Computed values

crystal  space group  method  valence-band spin-splitting energy [meV]  linear spin-splitting coefficient for holes [eV Å]  conduction-band spin splitting Δc [meV]  coefficient α of the linear-in-k spin splitting in the conduction band [eV Å]
thallium hexafluorosilicate  Fm-3m  r2SCAN + spin-orbit coupling  0.00  0.00  0.00  0.00